When cubic Mg3CdTe4 [No. 215] is calculated with r²SCAN+rVV10, for one domain at 0 K, the magnitude of the longitudinal piezoelectric coefficient d33 along c is 0.0 pC/N.
We ran HSE06 with spin-orbit coupling where it matters, at 300 K on monoclinic AuGeAs [No. 5] and found that its conduction-band DOS effective mass from HSE06 is 0.34 m0.
We ran r2SCAN on Cu4BiP10 [R3m] and found that its plasma frequency anisotropy ωp,mid/ωp,max along the principal axes is 1, its solar absorptance αs (flat surface) is 60 %, its daylight transmittance at a film thickness of 200 nm is 0.00 %, its plasmonic figure of merit −ε′/ε″ at 555 nm is 0.00, its reflectance at 555 nm is 38 % and its 555 nm reflectivity contrast between light polarizations is 2 points.
When tetragonal LiSn4Se5 [No. 87] is calculated with r²SCAN+rVV10, the photon-energy span of the optically clear window above the lowest-lying plasmon mode is 0.00 eV, the hyperbolic bandwidth is 0.01 eV, the chroma in the L*a*b* color space is 3, the L* is 79, the a* is -2 and the b* value is -3.
We ran r²SCAN+U on tetragonal SrNi2V2O8 [No. 110] and found that its magnetic moment per atom is 0.00 Bohr magnetons per atom.
When monoclinic SrLaTa2O3N3 [No. 8] (temperature: 300) is calculated with r2SCAN, the c-axis lattice thermal conductivity at 300 K from the Boltzmann transport equation with r2SCAN is 5.02 W/mK.
When monoclinic Mg2Ni3O8 [No. 12] (spin-unpolarized) is calculated with r²SCAN+U, the theoretical Eg is 0.00 eV.
We ran r²SCAN, harmonic on orthorhombic NdNiSi3 [No. 65] and found that its lowest Γ-point optical phonon frequency (r2SCAN, negative if imaginary) is 68 1/cm, its r2SCAN maximum zone-center phonon frequency without the nonanalytic correction is 478 1/cm, its lowest cell-doubling phonon frequency (r2SCAN, negative if imaginary) is 25 1/cm, its r²SCAN minimum phonon frequency (negative if imaginary, otherwise set to 0) is 0 1/cm, its highest frequency in the r²SCAN phonon dispersion is 478 1/cm and its mean vibrational frequency from the r²SCAN functional is 235 1/cm.
We ran r²SCAN+rVV10 with the gap of HSE06, with independent particles on tetragonal InAlSb2 [No. 115] and found that its largest principal value of the long-wavelength refractive index n∞ is 3.39 and its effective single-oscillator energy is 3.4 eV.
We ran HSE06 on Hg2BeTe3 [Cc] and found that its theoretical smallest direct band-gap energy Eg,dir is 1.16 eV.
We ran r2SCAN on triclinic AgFeV2O7 [No. 2] and found that its bulk modulus B is 90 GPa.
We ran r²SCAN+rVV10 on cubic Li2HgBi [No. 216] and found that its spin polarization of the current (negative for minority spin) is 0.00 %, its rms electron velocity at the Fermi level is 5.54 10⁵ m/s, its minimum plasma energy ħω_p over all directions is 4.65 eV, its resistivity × mean free path (ρλ) is 13.2 10⁻¹⁶ Ω m², its resistivity × electron MFP, best axis is 13.2 10⁻¹⁶ Ω m² and its resistivity × electron MFP, worst axis is 13.2 10⁻¹⁶ Ω m².
We ran HSE06+D3 on trigonal Sc2TeS2 [No. 164] and found that its ΔHf is -1.86 eV per atom.
When tetragonal Pr2ZnBi4 [No. 115] is calculated with r2SCAN, the ħω_p (r²SCAN) is 4.88 eV, the r2SCAN square-wire resistivity ρ (w = 8 nm, T = 300 K) is 38.5 μΩ cm, the Ziman resistivity ρe-ph at T = 77 K (r²SCAN) is 4.76 μΩ cm, the Drude scattering time τ at 300 K is 9.4 fs, the r2SCAN relative temperature coefficient of the electron-phonon resistivity, d(ln ρ)/dT, at 300 K is 0.342 % per K and the maximum-to-minimum directional resistivity ratio from the r²SCAN functional is 4.31.
When orthorhombic GaAsSe [No. 62] is calculated with HSE06, the theoretical smallest direct band-gap energy Eg,dir is 1.72 eV.
When the (131) surface of TmCoSi2 [Cmcm] (no spin) is calculated with r2SCAN, the surface energy σ is 1.55 J/m².